| compound | system | functional | remark | defect transition level above the valence band of Si0.25Ge0.75 for charge +1 → 0, without lattice relaxation after the transition [eV] | reorganisation energy released in charge state 0 after vertical charge transition from +1 [eV] | configuration coordinate displacement ΔQ for the +1/0 transition [amu^½ Å] |
|---|---|---|---|---|---|---|
| interstitial H near the interface of SiO2 on relaxed Si0.25Ge0.75(001) | 2.8 Å from interface 2 in a-SiO2, bonded to 1 Ge for q = +1 and to 1 H for q = -1 | HSE06 | one site in one model; the defect moves or rebonds away from this site; its depth differs with its charge; this method missed its lab check; includes rebonding | 0.90 | 0.77 | 7.8 |